- low-cristobalite SiO₂(101) carrying 4.9 single silanol (≡Si–OH) sites per nm², etch step (*CH2)SiF(CH3)2 + HCl(g) → *CH3 + SiClF(CH3)2(g) (HCl breaking the last Si-C back bond), 1.63 nm² surface cell: HSE06-D3(BJ)//r²SCAN+rVV10 with a CCSD(T) cluster correction (remark: r2SCAN+rVV10 missed its lab check on barriers) activation barrier (from the adsorbed state) 2.06 eV, transition-state energy (relative to the separated reactants) 1.66 eV, reverse barrier (from the adsorbed products) 2.69 eV
- Ge(110) covered by 1 ML F (one per top Ge atom), etch step F(g) → F (on the site's own Ge), with the surface's Ge-Ge parted (the first reaction of F• near the Ge-Ge back bond of (*Ge)(*GeF)GeF2; once the site has reacted with 1 F2), 1.36 nm² surface cell: r²SCAN+rVV10 (remark: this method missed its lab check on barriers; another bond may react more easily; no saddle was found; semilocal DFT tends to lower or remove radicals' barriers) activation barrier (from the start of the path) 0.00 eV
- amorphous Si₃N₄ surface with 4.3 F/nm² and 4.3 NH/nm², etch step (*N)2(*NH)SiF + H2O(g) → (*N)(*NH)SiF(OH) + *NH (H2O breaking the Si-N back bond (to *N)), site: Si, initial bonds: F 1.59 Å, N 1.69 Å, N 1.80 Å, N 1.84 Å, bond broken: 1.84 Å, cell area: 1.16 nm²: rev-vdW-DF2//r²SCAN+rVV10 (remark: r2SCAN+rVV10 missed its lab check on barriers; its edge-sharing tetrahedra may be unusually reactive; one patch of a glass that a learned potential made; one site of one small amorphous model; the surface is metastable, as it has a lower form) activation barrier (from the adsorbed state) 1.25 eV, transition-state energy (relative to the separated reactants) 0.68 eV, reverse barrier 2.39 eV
- hydroxylated α-Al2O3(0001), with 15.3 bridging OH per nm², reaction (O)2AlEt* + H2O → (O)2Al(OH)* + C2H6 (co-reactant's ligand exchange; following O-H* + AlEt3 → O-AlEt2* + C2H6 and then O-H* + O-AlEt2* → (O)2AlEt* + C2H6; the grafted Al is bonded to two O and one OH of the surface), 1.37 nm² cell: rev-vdW-DF2//r²SCAN+rVV10 (remark: r2SCAN+rVV10 missed its lab check on barriers) activation barrier (from the adsorbed state) 1.02 eV, transition-state energy (relative to the separated reactants) 0.40 eV, reverse barrier (from the adsorbed products) 2.12 eV